Simulation summary

1. bare Cu(111) surface, surface Cu atom (bonded to 9 Cu, and to Ge and I of the adsorbate; level with the adsorbate-free surface's top heavy atom) beside reacted GeI4 (split into GeI (on Cu) and 3 × I (on Cu)), adsorbate coverage of 1.14 per nm²: r2SCAN ΔSCF on r2SCAN+rVV10 geometries (remark: its lab check passed, but had no case like this; other products may be lower) Cu 2p3/2 core-electron binding energy (CEBE) from E<sub>F</sub> on a scale anchored to one measured line 932.82 eV, Cu 2p3/2 core-level shift with respect to the substrate line 0.02 eV, initial-state contribution to the Cu 2p3/2 core-level shift relative to the substrate peak -0.10 eV, ΔBE_final(Cu 2p3/2) vs. substrate peak 0.12 eV